Calculated properties

At the HSE06 level, Ga_Al (site 1 of 2) in Cu3Al [P3m1] (with 12.5% gallium) (remark: doubtful: the k-mesh, or the interpolation on it, may be too coarse) shows an electronic DOS in a window of about ±0.4 eV centered on the Fermi energy of 0.227 states/eV per atom.

At the v2-sregTM level, v_Zr^0 (site 1 of 4) in Zr4VCN4 [P1] (supercell size: 30 atoms) shows an electronic DOS in a window of about ±0.4 eV centered on the Fermi energy of 0.340 states/eV per atom.

According to HSE06, W substituting for V (site 1 of 2) in V3Mo5 [P4/mmm] (1 in 12) has an electronic DOS in a window of about ±0.4 eV centered on the Fermi energy of 0.445 states/eV per atom.

At the mBEEF level, a neutral Ti-on-W antisite in TiW2 [Fd-3m] (24-atom cell) shows an electronic DOS in a window of about ±0.4 eV centered on the Fermi energy of 0.617 states/eV per atom.

At the r2SCAN level, RuCoCu2Al6 [P3m1] shows an electronic DOS in a window of about ±0.4 eV centered on the Fermi energy of 0.375 states/eV per atom.

At the r2SCAN level, a neutral Ag vacancy (site 1 of 2) in Y4Ag3Ga [R-3m] (32-atom cell) shows an electronic DOS in a window of about ±0.4 eV centered on the Fermi energy of 0.753 states/eV per atom.

At the r2SCAN level, Zn_Ga (next to 12 Fe and 2 Ga) in Fe13Ga3 [Amm2] (substitution level 1/6) shows an electronic DOS in a window of about ±0.4 eV centered on the Fermi energy of 0.504 states/eV per atom, a spin polarization P close to the Fermi level of -36.70 %, a total magnetic moment per cell of 67.96 Bohr magnetons and a largest single-site spin moment (m_max) of 2.796 Bohr magnetons.

According to r2SCAN, ScPd2Ga [Fm-3m] has an electronic DOS in a window of about ±0.4 eV centered on the Fermi energy of 0.483 states/eV per atom.